Simulation summary

r2SCAN+D4 gives TaI3Br2 (space group #59) a crystal density of 4.58 g/cc and a decomposition energy ΔE_d (compound minus competing phases) of 45 meV atom⁻¹.
As measured, GeO2 (P3221) has a formation enthalpy of -132.6 kcal/mol (hexagonal). PBE gives alpha-quartz GeO2 (space group #154) a formation energy of -1.58 eV per atom.
r2SCAN+rVV10 predicts that Ba2RhIrN2 (space group #136) has a crystal density of 8.09 g/cc, a decomposition energy ΔE_d (compound minus competing phases) of -23 meV atom⁻¹, a crystal binding energy relative to isolated atoms of 5.24 eV per atom and a DOS at E_F of 0.19 per eV per atom.
HSE06 predicts that HgGa4Sb4Se (space group #160) has a theoretical minimum vertical gap between the valence and conduction bands of 0.46 eV, a crystal density of 5.98 g/cc and a decomposition energy ΔE_d (compound minus competing phases) of 6 meV atom⁻¹.
r²SCAN predicts that LiNiMnO4 (space group #74) has a maximum atomic magnetic moment μ_max of 1.53 μB, a saturation magnetisation μ_0M_s of 0.00 T and an energy by which FM order is favored over the best competing order of -83 meV per magnetic atom.
r2SCAN+rVV10 gives NaMn2AlO6 (space group #12) (remark: the magnetic order is undecided) a net magnetization of 0.60 μ_B/atom.
r2SCAN+U gives LaGdFe2O6 (space group #31) (remark: the magnetic order is undecided) a net magnetization of 0.00 μ_B/atom.
r2SCAN+rVV10 gives ordered In0.5Al0.5Te (space group #108) a theoretical E_gap of 0.00 eV.